DFT results

formula, space group, theory, "optical dielectric constant (real part, 633 nm)", imaginary dielectric function ε_2(633 nm)
La2TiPt3Si4, P-4m2, DFT (r2SCAN), 2.3, 17
ScCoAl3, Pnma, DFT (r2SCAN), 5.1, 14
SrAu4Bi, F-43m, DFT (r2SCAN), 2.6, 20
Ge2TeSe, Pm, r2SCAN+rVV10, 5.4, 41